Calculated properties

formula & symmetry & method & average net Bader charge per Hg atom [e] & average net Bader charge per Be atom [e] & average net Bader charge per Te atom [e] \\
\hline
Hg3BeTe4 & No. 121 & r2SCAN+rVV10 & 0.17 & 1.54 & -0.52 \\